Calculated properties

pristine Rh(111) slab, band of the symmetric Rh-O stretch of OH bonded to three Rh (one mode per cell) at the reacting site after the step H2O → OH* + H* (H2O dissociates at a bond to H), cell area 1.0 nm² by r2SCAN+rVV10 (remark: such values missed their lab check in r2SCAN+rVV10; the product may have lower forms) => ν̃_harm 420 1/cm, ω_harm (D in place of H) 407 1/cm
initially bare MgO(100), with O replaced by 2 F at 8.5 per nm², recoil ejection of MgF4 from the surface, kick along the outward normal to the group MgF4 as a whole with ligands that it shared with its neighbours, which has 1 Mg-O and 6 F-Mg bonds to the surface and whose Mg is outermost, 1.41 nm² cell at 0 K by r2SCAN molecular dynamics (remark: not checked against measurements) => outward E_kin of MgF2 after escape (estimate for 11.25 eV recoil) 0.31 eV, outward E_kin of MgF2 after escape (estimate for 11.66 eV recoil) 0.64 eV, outward E_kin of MgF2 after escape (estimate for 12.53 eV recoil) 0.91 eV, outward E_kin of MgF2 after escape (estimate for 20.89 eV recoil) 4.98 eV, outward E_kin of MgF2 after escape (estimate for 26.08 eV recoil) 6.40 eV
gaseous MoCpH2, name: (cyclopentadienyl)dihydridomolybdenum by binary-encounter-Bethe (BEB) theory on G0W0 levels//ωB97X-D3(BJ) (remark: not checked against measurements) => total electron ionization cross section at 8 eV 0.0148 Å², total electron ionization cross section at 10 eV 0.615 Å², total electron ionization cross section at 12 eV 2.11 Å², total electron ionization cross section at 15 eV 4.51 Å², total electron ionization cross section at 20 eV 8.59 Å², total electron ionization cross section at 30 eV 14.1 Å²
abstraction Al(CH3)3(g) + F(g) → Al(CH2)(CH3)2(g) + HF(g) by ωB97X-D3(BJ) => first product's Hirshfeld charge on aluminum 0.56 e, new F–H bond length in the second product 0.93 Å, Mayer bond order (MBO) of the newly formed F–H bond in the second product 0.97, Hirshfeld atomic charge of F in the second reaction product -0.22 e
pristine copper (111) substrate, Si atom (bonded to 3 O and C) of intact adsorbed SiMe(OMe)3, coverage 1.14 × 10¹⁴ cm⁻² by r2SCAN on r2SCAN+rVV10 geometries => Bader charge on Si in the ground state 3.09 e
clean hexagonal La2O3(0001) slab, ordered monolayer of the phosphonic acid C18H39O3P (R-PO(OH)2 → RPO3H* + H*, R = octadecyl, H* on a surface anion), 4.99 molecules/nm², 2 per cell by rev-vdW-DF2 (remark: this kind of calculation missed its lab check; protons moved, so the layer isn't quite the equation's product; includes a rearrangement of the surface) => z_max(molecules) − z_max(uncoated surface), excluding H atoms 21.0 Å
the gas-phase dissociative ionization e⁻ + GaF3(NHMe2) → GaF3 + HNMe2⁺ + 2 e⁻ by CCSD(T)//ωB97X-D3(BJ) (remark: not checked against measurements) => minimum energy thermochemically required for the reaction at 0 K 10.19 eV
the gas-phase dissociative electron attachment e⁻ + YCp2(SH) → YCp2 + SH⁻ by ωB97M-V//ωB97X-D3(BJ) (remark: not checked against measurements) => minimum energy thermochemically required for the reaction at 0 K 2.07 eV
amorphous indium-gallium oxide (1:1 In:Ga), 11 O atoms (those within 4 Å of the defect) at an O vacancy (charge 0; the missing O was bonded to 3 In and 1 Ga; nearest metals Ga at 1.6 Å, In at 2.1 Å, In at 2.3 Å, In at 2.6 Å and In at 3.2 Å) by r2SCAN meta-GGA (remark: not checked against measurements; a learned potential made the glass) => average initial-state O 1s BE shift vs. the same atoms in the defect-free cell 0.04 eV
cubic Ta (Im-3m), randomly distributed Ir_Ta substitutional defects, 12.0 defects per 100 lattice sites, static lattice, directionally averaged by PBEsol + Kubo-Greenwood => residual (zero-temperature) resistivity 29.8 μΩ·cm, residual resistivity per unit defect concentration 2.5 μΩ cm per % of sites
Ni_5 adsorbed on pristine rutile TiO2(110), prior to any reaction with the substrate by r2SCAN+rVV10 (remark: this method missed its lab check; depends on the slab's thickness) => ΔE(upright or heaped − flat-lying) -0.28 eV
gas-phase reaction Hf(N(CH3)2)3Cp + cyclo[NHSiH2NHSiH2] → Hf(NHSiH2NHSiH2(cyclo[CHCHCHCHCH]))(N(CH3)2)3, second reactant: a molecular model of a silazane ring of two Si; surface modeled: silicon nitride by PW6B95-D3(BJ)//ωB97X-D3(BJ) (remark: not checked against measurements; the new group bends back onto the metal, which a surface may not allow; a structure keeps a stray imaginary mode) => enthalpy change of the reaction at 298 K -5.7 kJ mol⁻¹